r2SCAN gives TcCo₂In₄ [P4/mmm, No. 123] a bulk modulus B_0 of 99 GPa.
r2SCAN gives Co₇Ni₃ [Amm2, No. 38] a bandwidth of hyperbolic dispersion of 0.00 eV, a chroma in the L*a*b* color space of 4, a CIELAB L* of 82, a CIELAB red–green component of 4, a CIELAB b* of 0.0 and a minimum plasma energy over polarizations of 6.78 eV.
r2SCAN gives the (100) surface of ZnCr5Se8 [F-43m] a γ_surf of 0.66 J m⁻².
r2SCAN+U predicts that MgVO₂ [R3̄m, No. 166] has a theoretical lowest direct bandgap of 2.68 eV.
As measured, TaC0.75 (alloy, γ, Fm-3m) has a resistivity of 110.8 μΩ cm. the Boltzmann equation for a metal (on r2SCAN's electron-phonon coupling, with PBEsol's spin-orbit correction) predicts that zeta-Ta₄C₃ [R3̄m, No. 166] has an electronic mean free path ℓ at T = 300 K from r²SCAN, with any spin–orbit coupling correction included of 9.3 nm, a ρ_ph(300 K) of 24.47 μΩ·cm, an electrical resistivity of a square nanowire 8 nm wide at 300 K (r2SCAN, with any SOC correction) of 40.1 μΩ·cm, a Drude relaxation time at 300 K (r2SCAN, with any spin-orbit correction) of 13.7 fs, a ratio of worst-direction to best-direction resistivity in r2SCAN, after any SOC correction of 1.98 and a r2SCAN electron-phonon resistivity at 300 K in the lowest-resistivity direction, including any SOC correction of 20.43 μΩ·cm.
r2SCAN gives the (110) surface of RuBe4 [I4/m] a workfunction of 3.99 eV.
r2SCAN+U predicts that Ag₂ZnMnO₄ [P2/c, No. 13] has a shear modulus of elasticity of 40 GPa and a tensile modulus of 109 GPa.
HSE06 with spin-orbit coupling where it matters, over all directions gives AgInGeSe₄ [I4̄, No. 82] a conduction-band effective mass of 0.18 m0.
HSE06 predicts that CsAgNpS₃ [Cmcm, No. 63] has a theoretical energy band gap of 2.02 eV.
r2SCAN predicts that Cd₄OF₆ [P4₂/nmc, No. 137] has an electronic contribution to the dielectric constant from r2SCAN of 2.91.
r2SCAN0 predicts that Mg2SnO4 [Cmc21] has a mean atomic volume of 10.4 Å^3/atom.
phonons alone in r2SCAN, at 300 K gives Pd₃Si [Pnma, No. 62] a r2SCAN electron mean free path at 300 K of 14.4 nm.
r2SCAN predicts that DyNi4P2 [P42/mnm] has a r2SCAN electron-phonon resistivity at 300 K in the lowest-resistivity direction, including any SOC correction of 36.88 μΩ·cm.
PBEsol gives CdZn3Se4 [P-43m] (temperature: 300) a c-axis lattice thermal conductivity at 300 K (BTE, PBEsol) of 8.33 W/(m·K).
r2SCAN gives a (131) slab of ZrSi2-type TiGe₂ a workfunction of 4.47 eV.
r2SCAN gives Hf₂Se [Pnnm, No. 58] a formation energy from the elements of -0.85 eV atom⁻¹.
r2SCAN predicts that rock-salt ZrSe [Fm-3m] has a bulk modulus B_0 of 117 GPa.
In experiments on POBr3 (Pnma), the formation enthalpy is -109.6 kcal/mol, or -0.9505 eV/atom (relative to white phosphorus). HSE06+D3 gives POBr₃ [Pnma, No. 62] a formation energy from the elements of -0.82 eV atom⁻¹.
HSE06 predicts that CrVO4-type InPO4 [Cmcm] has a static ε_r of 8.6.
r2SCAN+U predicts that Cs₃CoBr₅ [I4/mcm, No. 140] (remark: the magnetic order is undecided) has a magnetization M of 0.33 Bohr magnetons per atom.
r2SCAN gives In₃AsSe₂ [I4/mmm, No. 139] (spin-orbit: if heavy) an ω_log (r2SCAN, with any SOC correction) of 12.0 meV, a r2SCAN London penetration depth λ_L in the clean limit, including any SOC correction of 42 nm, a ξ_clean (r²SCAN, incl. spin-orbit coupling correction, if any) of 510 nm, a r2SCAN Fermi-surface spread of the superconducting gap Δ_k, including any spin-orbit correction of 42 %, a product λ⟨ω²⟩ of EPC constant and mean square phonon frequency in r2SCAN, with any SOC correction of 100 meV² and a superconducting thermodynamic critical field B_c at T = 0 K of 12 mT.
r2SCAN, with independent particles gives RuIr4 [I4/m] an extinction coefficient k of the film at 365 nm of 4.21 and an index of refraction of the film at 365 nm of 1.96.
r2SCAN gives CdZnSeS [I2₁2₁2₁, No. 24] a magnetization M of 0.00 Bohr magnetons per atom.
r2SCAN0 predicts that monoclinic Y₂MoO₆ (remark: without LO-TO splitting) has a highest optical phonon frequency at Γ of 918 cm-1.
r2SCAN gives a (001) slab of LaLuO₃ [Pnma, No. 62] a γ_surf of 1.23 J m⁻².
r2SCAN gives a (0001) slab of Hf₆C [R3̄, No. 148] a workfunction of 4.42 eV.
r2SCAN gives Cu₂ZnSiSe₄ [Pmn2₁, No. 31] a mean atomic volume of 21.1 Å^3/atom.
PET-MAD corrected by r2SCAN+rVV10, by classical dynamics predicts that Ba2BiSb2 [Immm] (temperature: 700) has a mean linear thermal expansion coefficient from 300 to 700 K by molecular dynamics with a DFT-corrected potential of 19.6 ppm/K.
r2SCAN predicts that WO₃ [P2₁/c, No. 14] has a magnetization M of 0.00 Bohr magnetons per atom.
r2SCAN predicts that Ti₅GaSb₃ [P6₃/mcm, No. 193] has a magnetization M of 0.00 Bohr magnetons per atom.
Meep, on r2SCAN predicts that Bi₆NbO₁₂ [R3̄, No. 148] (gap: HSE06) has a mask's best-focus shift between two pitches of 7.1 nm and a dense-line contrast of the mask of 99.6 %.
r2SCANh gives Mg2Sn3O8 [P63mc] a mean atomic volume of 12.0 Å^3/atom.